r2SCAN meta-GGA run on Ti₄AuGeC₂ [P-6m2] finished: CIELAB lightness L* = 76, a* = -5, b* value = 5, CIELAB chroma C* = 7
r2SCAN meta-GGA run on Sr₃RhAu intermetallic [P2₁/c] finished: rhodium electric field gradient (Vzz) = 2.74 ×10²¹ V/m², ηQ(Rh) = 0.94
GW (G0W0@r²SCAN) run on GaAl7N8 [Cm] finished: calculated energy gap = 5.9 eV
r²SCAN + spin-orbit coupling run on GeSF₂ [Pnna] finished: SOC-induced valence-band spin splitting = 0.00 meV, valence-band spin-splitting coefficient α = 0.00 eV Å, conduction-band spin splitting = 0.00 meV, spin-splitting parameter α of the conduction band = 0.00 eV Å
r²SCAN shifted to the HSE06 gap run on LiCuRuF6 [Pc] finished: refractive index for 589 nm light polarised at an angle of 51° to the a-axis = 2.31, refractive index along the b axis at 589 nm = 3.16, RI at 589 nm (27° from the c axis) = 3.24
r2SCAN meta-GGA run on ScMgRhCu intermetallic [F-43m] finished: calculated energy gap = 0.0 eV
r2SCAN meta-GGA run on Tl₂AgAlF₆ (thallium silver aluminum fluoride) [Fm-3m] finished: mean Bader atomic volume of thallium = 26.4 Å^3, mean Bader atomic volume of silver = 17.9 Å^3, mean Bader atomic volume of aluminum = 3.0 Å^3, mean Bader atomic volume of fluorine = 13.2 Å^3
r2SCAN meta-GGA run on Mg₄SnSi (magnesium tin silicide) [P4/mmm] finished: Pugh's ductility index (B/G) = 1.21, longitudinal speed of sound = 6.13 km/s, transverse acoustic velocity = 3.85 km/s, vm = 4.24 km/s, θ_Debye = 441 K, theoretical minimum κL = 0.94 W/(m K); vs observed: Mg2Si0.5Sn0.5 (alloy, Fm-3m): Debye temperature 262 K (polycrystal, calorimetric, Sb-doped; from T3 term counting one oscillator per formula unit, low-temperature heat capacity)